At the PET-MAD-S 1.6 (machine-learned potential) level, tetragonal ZrRhAl2 (space group P4/mmm, #123) shows an elastic constant C44 of 75.29 GPa, a Poisson's ratio (Hill average) of 0.368, a longitudinal speed of sound in a polycrystal of 5.623 km/s, a transverse speed of sound in a polycrystal of 2.566 km/s and an elastic Debye temperature of 340.0 K.
At the HSE12s level, cubic LiMoOsAl (space group F-43m, #216) shows a volume of 13.5 Å³/atom.